MgLaZn in P31m, Ga-on-Zn substitution (next to 6 La and 3 Mg), 1 in 9 by r2SCAN → density of states N(E) averaged over approximately E_F ± 0.4 eV 0.786 states/eV per atom
LaYAl2 in Fm-3m, neutral missing Y atom, 32-atom cell by HSE06 → density of states N(E) averaged over approximately E_F ± 0.4 eV 0.361 states/eV per atom
Rb4Fe2S5 in P-1, neutral Cu interstitial defect, 44-atom cell by HSE06 (remark: not the ground state) → density of states N(E) averaged over approximately E_F ± 0.4 eV 0.146 states/eV per atom, electron spin polarization in an energy window around E_F 47.89 %, total spin moment m_s of the cell 29.01 μ_B, maximum local spin moment 3.616 μ_B
ordered Ta0.5Nb1.5C in Pmn21, neutral Nb-on-Ta antisite defect, 24-atom cell by LDA → density of states N(E) averaged over approximately E_F ± 0.4 eV 0.452 states/eV per atom
Nb4O5 in P42/nmc by HSE06 → density of states N(E) averaged over approximately E_F ± 0.4 eV 0.180 states/eV per atom
Mg2Sc3Ni3 in P63/mcm by r2SCAN → density of states N(E) averaged over approximately E_F ± 0.4 eV 0.755 states/eV per atom
Nb2Mo3 in P4/mmm, neutral H interstitial defect, 40-atom cell by r2SCAN+rVV10 → density of states N(E) averaged over approximately E_F ± 0.4 eV 0.550 states/eV per atom
Si4GeSn3 in Pmm2, neutral Ge vacancy, 32-atom cell by r2SCAN → density of states N(E) averaged over approximately E_F ± 0.4 eV 0.191 states/eV per atom
Hf4NbMoC2N4 in P1 by HSE06 → density of states N(E) averaged over approximately E_F ± 0.4 eV 0.285 states/eV per atom, energy of mixing ΔE_mix (reference states: Hf4NbMoN6 and Hf4NbMoC6, both in space group Amm2) -6.588 meV/atom
SrMg4Ge3 in P4/mmm by rev-vdW-DF2 → density of states N(E) averaged over approximately E_F ± 0.4 eV 0.164 states/eV per atom
VNbO4 in I-4m2, N-on-O substitution (next to 1 Nb and 2 V), 1 in 20 by r2SCAN (remark: doubtful: the average over energy may be far from the value at the Fermi level itself, and can even change the other way) → density of states N(E) averaged over approximately E_F ± 0.4 eV 0.248 states/eV per atom
Ni6Zn2Ge in P-62m by LDA → density of states N(E) averaged over approximately E_F ± 0.4 eV 0.908 states/eV per atom
Ta4N5 in I4/m by HSE03 → density of states N(E) averaged over approximately E_F ± 0.4 eV 0.150 states/eV per atom
Gd2Ni8SiGe in Immm by HISS → density of states N(E) averaged over approximately E_F ± 0.4 eV 0.375 states/eV per atom, electron spin polarization in an energy window around E_F 3.51 %, maximum local spin moment 7.084 μ_B
TiMo3S6Se2 in Pmm2 by r2SCAN+D3(BJ) → density of states N(E) averaged over approximately E_F ± 0.4 eV 0.331 states/eV per atom
La4InGe in P21/m, Ba-on-La substitution (next to 2 Ge and 1 In), 1 in 16 by HSE06 → density of states N(E) averaged over approximately E_F ± 0.4 eV 0.815 states/eV per atom
BaAu11Zn in C2/m by HSE06 → density of states N(E) averaged over approximately E_F ± 0.4 eV 0.230 states/eV per atom
Zr3PdNiCuAl3 in P-6, neutral Zr interstitial, 27-atom cell by PBEsol → density of states N(E) averaged over approximately E_F ± 0.4 eV 0.609 states/eV per atom
MoIr7 in Fm-3m by HISS → density of states N(E) averaged over approximately E_F ± 0.4 eV 0.535 states/eV per atom
Ti9Fe2Au16 in C2/m, far pair by WC → density of states N(E) averaged over approximately E_F ± 0.4 eV 0.483 states/eV per atom
InSb2Te4, neutral missing In atom in a sheet, 28-atom cell by WC → density of states N(E) averaged over approximately E_F ± 0.4 eV 0.292 states/eV per atom
Sc5Te3 in P63/mcm, Zr-on-Sc substitution (8-fold site), 10% Zr by AM05 → density of states N(E) averaged over approximately E_F ± 0.4 eV 0.848 states/eV per atom
Hf5In3 in Cmmm, neutral missing Hf atom (site 1 of 3), 32-atom cell by HISS → density of states N(E) averaged over approximately E_F ± 0.4 eV 0.572 states/eV per atom
Zr2Sn in P4/nmm by BEEF-vdW → density of states N(E) averaged over approximately E_F ± 0.4 eV 0.839 states/eV per atom